DFT results

| Formula | Case | Theory | Remark | Surface stress along the cell's 5.81 Å edge (positive if tensile) [N/m] | Surface stress perpendicular to the cell's 5.81 Å edge (positive if tensile) [N/m] | Magnitude of the shear surface stress along the cell's 5.81 Å edge [N/m] |
|---|---|---|---|---|---|---|
| free-standing Al2O3(100) (θ parent phase, C2/m, thickness of 6 cation layers) | indexed on a 11.8 × 2.9 × 5.6 Å cell, 2×1 cell, with 2 HF taken up on each face per 33 Å² cell | r2SCAN+rVV10 | not checked against measurements | -0.85 | 0.63 | 0.00 |